First-principles data

According to LAK on r²SCAN geometries, an In atom (neighbours O at 2.05, 2.05, 2.11, 2.17 and 2.38 Å; nearest metal In at 3.16 Å; 3.01 Å from the defect) at an O vacancy (charge +1; the missing O was bonded to 3 In; nearest metals In at 2.2 Å, In at 2.3 Å, In at 3.0 Å, Zn at 3.2 Å and In at 3.7 Å) in amorphous InGaZnO4 of low density (4.75 g/cm³) (remark: a learned potential made the glass; this form is never the stable one in HSE06) has a net s spin on the atom (in its PAW sphere) of 0.007 electrons, a net p spin on the atom (in its PAW sphere) of -0.001 electrons and a net d spin on the atom (in its PAW sphere) of 0.000 electrons.
According to HSE06 on r²SCAN geometries, a Zn atom (neighbours O at 1.92, 1.92 and 2.00 Å; nearest metal Ga at 2.62 Å; 4.79 Å from the defect) at an O vacancy holding one H (charge 0; as H on metal; the missing O was bonded to 2 Ga and 1 Zn; nearest metals Zn at 1.8 Å, Ga at 1.8 Å, Ga at 2.4 Å, Ga at 3.0 Å and Ga at 3.3 Å) in amorphous Ga-Zn-O with Ga:Zn = 2:1 (remark: a learned potential made the glass; this form is never the stable one in HSE06) has a net s spin on the atom (in its PAW sphere) of 0.031 electrons, a net p spin on the atom (in its PAW sphere) of 0.043 electrons and a net d spin on the atom (in its PAW sphere) of 0.022 electrons.